Computed values

[rev-vdW-DF2] (0001) face of beta-Si3N4 carrying 6.0 NH2 sites and 6.0 NH sites per nm², band of the antisymmetric deformation of CH3 bonded to N (mixed with the antisymmetric deformation of CH3 bonded to C; scissor of CH2 bonded to C and N; 6 modes per cell) at the reacting site after the step N-H* + Hf(NEtMe)4 → N-Hf(NEtMe)3* + HNEtMe, 1.5 nm² cell (remark: not checked against measurements; the product may have lower forms): absolute IR intensity A per cell (E-field perpendicular to the surface) = 9.0 km/mol
[LDA + Kubo-Greenwood on PBEsol geometries] TiSi (titanium monosilicide) (Pnma, no. 62), Ti randomly substituted for Si, 12.0 per 100 lattice sites, or 24% of the Si sites, atoms at rest, averaged over directions (remark: not checked against measurements; may be somewhat high, as the method gives the perfect crystal a resistivity too; the host has few or slow carriers, so it may be off severalfold; run without spin, though such a defect may be magnetic; the lattice partly rebuilt itself on relaxing; a cell changed shape, which a film might not allow): residual (zero-temperature) resistivity = 178 μΩ·cm, ratio of residual resistivity ρ_0 to defect content = 15 μΩ cm per % of sites
[PBEsol + Boltzmann transport with a constant mean free path] LuCu5 (F-43m), r2SCAN structure (remark: the same calculation in r2SCAN missed its lab check): Hall carrier density at 295 K from the absolute value of the average Hall coefficient = 6.28 ×10²² cm⁻³, Hall-effect mobility at 295 K per nm of carrier mean free path = 0.688 cm²/Vs
[PBE0-D3(BJ)//ωB97X-D3(BJ)] gas-phase dissociation GeCl2(NCMe) → GeCl2 + MeCN, NCMe: acetonitrile (remark: not checked against measurements): bond cleavage energy at 0 K = 0.50 eV